When interstitial O in a-InGaZnO4 at a reduced density of 4.75 g/cm³ (site relaxing to an O–O peroxide dimer in the 0 charge state, with neighbors Ga at 1.91 Å and Zn at 2.03 Å on one end, Ga at 1.89 Å and Zn at 2.20 Å on the other) is calculated with HISS (remark: a learned potential made the glass; not checked against measurements, and a related check on crystals missed; a single hole may be bound too weakly; one site in one model; a lower form of another sort isn't counted), the correlation energy U is -1.24 eV.

We ran r²SCAN on HSE06 geometries on a boron dopant on a silicon site paired with a nitrogen dopant on an oxygen site in alpha-quartz silica in P3221, No. 154 (charge 0, spin 1, about C1 symmetry, nucleus: O with 2 Si at 1.59 to 1.62 Å, 2.63 Å from the atom with the most spin) (remark: the ground state is unsure; HSE06, which gave the structure, may spread the hole too far; in a test radical the isotropic part was over 25% off the all-electron value) and found that its ¹⁷O A_iso is -8.06 MHz and its axial component of the ¹⁷O hyperfine tensor, (A∥ − A_iso)/2 is -2.77 MHz.